With r2SCAN, we obtain for MgZr2C in R-3m (on the lattice of MgTi2C) (remark: doubtful) a free-carrier plasma energy in the ab plane of 3.649 eV.

Calculations on Ni2In-type Mg2Sn in P63/mmc with LDA yield a calculated band-gap energy of 0.00 eV. Measurements on Mg2Sn (antifluorite, Fm-3m) find a band gap of 0.21 eV (298 K).